Simulation summary

monoclinic Y$_2$PtSe$_4$ (No. 14) was studied in r²SCAN+rVV10, where its crystallographic density D$_x$ equals 6.64 g/cm^3, its energy above the lowest-energy combination of other phases equals 208 meV atom⁻¹ and its energy of cohesion equals 5.13 eV per atom. In experiments on KCN (Fm-3m), the density is 1.553 g/cm³. KCN (C2/m) was studied in r²SCAN, where its crystallographic density D$_x$ equals 1.98 g/cm^3, its energy above the lowest-energy combination of other phases equals 138 meV atom⁻¹ and its energy of cohesion equals 4.78 eV per atom. Zn2MoO5 (Immm) was studied in r²SCAN, where its crystallographic density D$_x$ equals 5.04 g/cm^3, its energy above the lowest-energy combination of other phases equals 156 meV atom⁻¹ and its energy of cohesion equals 4.59 eV per atom. monoclinic Al$_2$RhSe$_5$ (No. 12) was studied in r²SCAN, where its crystallographic density D$_x$ equals 5.15 g/cm^3, its energy above the lowest-energy combination of other phases equals 30 meV atom⁻¹ and its energy of cohesion equals 3.95 eV per atom. Measurements on Na2O (Fm-3m) find a density of 2.36 g/cm³. Within SCAN, Na2O (Fm-3m) is found to have a crystallographic density D$_x$ of 2.50 g/cm^3. tetragonal Tl$_4$SiO$_4$ (No. 82) was studied in r²SCAN, where its crystallographic density D$_x$ equals 7.56 g/cm^3, its energy above the lowest-energy combination of other phases equals 68 meV atom⁻¹ and its energy of cohesion equals 4.16 eV per atom. Within r²SCAN, monoclinic Y$_4$Mn$_3$Co$_3$Al$_2$ (No. 12) is found to have a crystallographic density D$_x$ of 5.69 g/cm^3, an energy above the lowest-energy combination of other phases of 99 meV atom⁻¹, an energy of cohesion of 4.15 eV per atom and a density of states at the Fermi level of 0.71 per eV per atom. Within r²SCAN, ZrFe5Ge (P4/nmm) is found to have a crystallographic density D$_x$ of 7.56 g/cm^3, an energy above the lowest-energy combination of other phases of 37 meV atom⁻¹, an energy of cohesion of 4.93 eV per atom and a density of states at the Fermi level of 0.61 per eV per atom. monoclinic MgVO$_2$ (No. 12) was studied in r²SCAN+U, where its crystallographic density D$_x$ equals 4.59 g/cm^3 and its energy above the lowest-energy combination of other phases equals 8 meV atom⁻¹. Within r²SCAN+U, monoclinic YPtCrO$_5$ (No. 14) is found to have a crystallographic density D$_x$ of 7.62 g/cm^3 and an energy above the lowest-energy combination of other phases of 186 meV atom⁻¹. Within r²SCAN, trigonal Mg$_6$Sc$_5$Ti$_7$S$_{24}$ (No. 164) is found to have a crystallographic density D$_x$ of 2.85 g/cm^3 and an energy of cohesion of 4.97 eV per atom. hexagonal WMo$_2$N$_6$ (No. 189) was studied in r²SCAN, where its crystallographic density D$_x$ equals 8.95 g/cm^3 and its energy of cohesion equals 5.72 eV per atom.